Simulation summary

crystal	space group	case	functional	Fermi-level DOS per atom [states/(eV atom)]
hexagonal Re	P6₃/mmc, hexagonal	freestanding 0.97-nm-diameter nanowire oriented along the [2-1-10] direction, 14-atom repeat unit	RPBE on rescaled r2SCAN geometries	0.898